Simulation summary

Within WC, WC-type molybdenum mononitride (P$\bar{6}$m2) (-3% isotropic strain within the (0001) plane) is found to have an electronic DOS in a window of about ±0.2 eV centered on the Fermi energy of 0.513 states/eV per atom and a mean carrier speed at the Fermi energy of 6.823 10⁵ m/s.
trigonal palladium thiophosphate (Pd$_3$P$_2$S$_8$) (P$\bar{3}$m1) (+3% [1$\bar{1}$00] uniaxial strain) was studied in DFT-LDA, where its hole conductivity effective mass (directional harmonic mean) equals 1.238 m_0.
Within PET-OMat-S (machine-learned potential), orthorhombic Ag$_4$Pt$_4$CoFe$_3$ (Pmm2) (remark: without LO-TO splitting) is found to have a top zone-centre optical mode of 224 cm⁻¹.
Within DFT (PBEsol), Nb1 O6 Rb2 Ta1 (Pm) is found to have a ΔE$_f$ of -2.63 eV per atom.
Within PBE+U, LaCoSi2O7 (Cmme) is found to have a total magnetic moment per atom of 0.00 Bohr magnetons per atom.
Within DFT (PBEsol), trigonal trimagnesium diphosphide (Mg$_3$P$_2$) (P$\bar{3}$m1) is found to have an electron effective mass m* of 0.33 m_0.
rhombohedral IrPd (R$\bar{3}$m) was studied in r2SCAN meta-GGA, where its electronic DOS in a window of about ±0.2 eV centered on the Fermi energy equals 1.202 states/eV per atom and its mean carrier speed at the Fermi energy equals 4.123 10⁵ m/s.
Within DFT (PBEsol), tetragonal Ag$_2$SrSi$_2$ (I4/mmm) (+3% isotropic strain within the (001) plane) (remark: doubtful) is found to have a strain energy E$_s$ of 12.38 meV per atom.
CuNbO3 (R3c) was studied in DFT (PBEsol), where its energy relative to the R$\bar{3}$c phase equals -0.65 meV per atom.
cubic Pt$_7$Li (Fm$\bar{3}$m) was studied in MS2, where its calculated VBM–CBM gap equals 0.00 eV.
monoclinic Al$_6$Co$_2$RhRu$_3$ (Cm) (-1.2% isotropic strain within the (001) plane) was studied in DFT (PBEsol), where its length of lattice vector a equals 8.208 Å, its b equals 5.775 Å, its cell length c equals 6.604 Å, its density ρ equals 7.668 g/cm3, its average distance from each atom to its closest neighbor equals 2.489 Å and its shortest bond length from Co to its first coordination sphere equals 2.492 Å.
orthorhombic SnAg$_2$Au (Pmm2) was studied in DFT (PBEsol), where its calculated VBM–CBM gap equals 0.00 eV.
tetragonal platinous sulfide (PtS) (P4$_2$/mmc) ([110]–[001] shear strain: +3.6%) was studied in DFT (PBEsol), where its calculated VBM–CBM gap equals 0.45 eV. Experimentally, unstrained PtS (P42/mmc) has an optical gap of 0.8 eV (298 K).
A sheet of Ge2SSe (+0.5% uniaxial strain in its plane, at right angles to a shortest lattice vector) was studied in DFT (PBEsol), where its length of lattice vector a equals 3.834 Å, its average distance from each atom to its closest neighbor equals 2.440 Å, its out-of-plane distance between the outermost atoms equals 2.485 Å, its shortest bond length from S to its first coordination sphere equals 2.366 Å, its maximum first-shell S–neighbour separation r$_{max}$ equals 2.526 Å and its lateral strain ε$_{lat}$ (in-plane) equals -0.218 %.
Within DFT (PBE), Co2VSi (Fm-3m) is found to have a volume per atom of 11.4 A^3/atom.
Within DFT (PBE), hexagonal Y2O2S (P-3m1) (+2% biaxial strain in the (11-20) plane) is found to have a relative change in the (11$\bar{2}$0) interplanar spacing of -1.506 %.
TaPtSe4 (P2/m) (lattice parameters set to VPtSe4 values) was studied in vdW-DF-cx, where its calculated VBM–CBM gap equals 0.00 eV.
monoclinic Ga$_2$In$_2$As$_3$Sb (Cm) was studied in DFT (PBEsol), where its length of lattice vector a equals 13.98 Å, its b equals 4.221 Å, its cell length c equals 7.368 Å, its density ρ equals 5.548 g/cm3, its average distance from each atom to its closest neighbor equals 2.531 Å and its lattice parameter β (conventional cell) equals 100.0 °.
orthorhombic AlZnCuP$_2$ (Pmmm) was studied in r2SCAN meta-GGA, where its ΔE$_f$ equals 0.09 eV per atom.
Within SevenNet-0 (machine-learned potential), Cu2ScGaO4 (Imm2) is found to have a compression modulus of 137 GPa.
rhombohedral AlGa (R$\bar{3}$m) (-2% isotropic strain within the (0001) plane) was studied in LDA+SOC, where its electronic DOS in a window of about ±0.2 eV centered on the Fermi energy equals 0.405 states/eV per atom.
A 2D sheet of GaCuBr$_4$ (ε$_{biax}$ = +4% in plane) was studied in DFT (PBEsol), where its EA equals 4.73 eV.
WMo3 (Cmmm) (-3% uniaxial strain along [010]) was studied in DFT (PBEsol), where its electronic DOS in a window of about ±0.2 eV centered on the Fermi energy equals 0.609 states/eV per atom and its longitudinal stress in uniaxial tension (+) or compression (−) equals -9.719 GPa.
monoclinic Ga$_6$WZr (C2/m) (biaxially strained by +2% in the (010) plane, cell otherwise fixed) was studied in DFT (PBE), where its electronic DOS in a window of about ±0.2 eV centered on the Fermi energy equals 0.352 states/eV per atom, its strain energy E$_s$ equals 10.29 meV per atom and its average of the two in-plane principal stresses (tension taken as positive) equals 4.845 GPa.